Calculated properties

1. bare Cu(111) versus methylated amorphous SiO2 (a model of SiOCH), with 2.8 Si-CH3 and 1.4 OH per nm², initial uptake of tricarbonyl(2,3-dimethylbutadiene)ruthenium after the inhibitor acetic acid (100 Pa; a full layer wherever it stays), precursor at 10 Pa: transition-state theory on r²SCAN+rVV10 (no better than guessing on published processes) (remark: this method missed its lab check on sticking probabilities; first steps on ideal surfaces, not a film's selectivity; one patch of a glass that a learned potential made; the slab may have a lower form; this approach missed its lab check on selectivity; uptake on Cu(111) is rough; uptake on SiOCH may be too high) orders of magnitude by which uptake on Cu(111) is faster than on SiOCH at 150 °C -8.4, orders of magnitude by which uptake on Cu(111) is faster than on SiOCH at 250 °C -7.2, orders of magnitude by which uptake on Cu(111) is faster than on SiOCH at 350 °C -6.3